First-principles data

According to r2SCAN meta-GGA, tetragonal Sc<sub>4</sub>CuIn<sub>3</sub> (P4/mmm) has a C11 of 107 GPa, a C12 of 59.5 GPa, a C13 of 63.6 GPa, a C33 of 103 GPa, a C44 of 62.2 GPa and a C66 of 52.9 GPa.